Calculated properties

## baddeleyite (ZrO2), magnesium–carbon defect pair (Mg_Zr–C_O), charge state 0, S = 1, O site with 3 Zr neighbors at 2.09 Å on average, approximate C1 symmetry
PBEsol on HSE06 geometries results
spin population summed over all C atoms: 1.09 electrons
spin population summed over all Mg atoms: 0.02 electrons
spin population summed over all O atoms: 0.57 electrons
spin population summed over all Zr atoms: 0.32 electrons

## β-Ga2O3 (C2/m), magnesium–carbon defect pair (Mg_Ga–C_O), spin-1/2 center with net charge +2 and roughly C1 symmetry, on the oxygen site surrounded by 3 Ga at 1.91 Å on average and the gallium site surrounded by 6 O at 2.00 Å on average
DD-PBE0 on HSE06 geometries results
spin population summed over all C atoms: 0.66 electrons
spin population summed over all Ga atoms: 0.08 electrons
spin population summed over all Mg atoms: 0.01 electrons
spin population summed over all O atoms: 0.26 electrons

## α-quartz SiO2, lithium–carbon defect pair (Li_i–C_O), defect charge 0, electron spin 1/2, point symmetry ~C1
HSE results
spin population summed over all C atoms: 0.82 electrons
spin population summed over all Li atoms: 0.00 electrons
spin population summed over all O atoms: 0.13 electrons
spin population summed over all Si atoms: 0.05 electrons

## C (Fd-3m), W on C's site, charge +1, spin 1/2, about D2d symmetry
r2SCAN on HSE06 geometries results
spin population summed over all C atoms: 0.32 electrons
spin population summed over all W atoms: 0.68 electrons

## sinoite (Si2N2O), oxygen–carbon defect pair (O_N–C_N), defect charge +1, electron spin 1/2, point symmetry ~C1
DD-PBE0 on HSE06 geometries results
spin population summed over all C atoms: 0.81 electrons
spin population summed over all N atoms: 0.08 electrons
spin population summed over all O atoms: 0.06 electrons
spin population summed over all Si atoms: 0.05 electrons

## 4H-SiC (P63mc), Ca on Si's site, 4H polytype, charge 0, spin 1, on the quasi-cubic site of Si, about Cs symmetry
HSE results
spin population summed over all C atoms: 1.81 electrons
spin population summed over all Ca atoms: 0.14 electrons
spin population summed over all Si atoms: 0.06 electrons

## monoclinic HfO2 (P21/c), C on O's site next to Ti on Hf's site, charge -1, spin 1/2, on the O site with 4 Hf at a mean 2.20 Å, about C1 symmetry
HSE results
remark: this charge is never the stable one
spin population summed over all C atoms: 0.71 electrons
spin population summed over all Hf atoms: 0.12 electrons
spin population summed over all O atoms: 0.20 electrons
spin population summed over all Ti atoms: -0.03 electrons

## ordered Hf0.5Zr0.5O2 (Pc), titanium–carbon defect pair (Ti_Hf–C_O), ferroelectric orthorhombic phase with alternating (001) planes of Hf and Zr, q = +1, S = 1/2, at the O site neighboring 2 Hf and 1 Zr at 2.11 Å on average, near-C1 symmetry
DD-PBE0 on HSE06 geometries results
remark: this charge is never the stable one
spin population summed over all C atoms: 0.60 electrons
spin population summed over all Hf atoms: 0.06 electrons
spin population summed over all O atoms: 0.28 electrons
spin population summed over all Ti atoms: -0.04 electrons
spin population summed over all Zr atoms: 0.10 electrons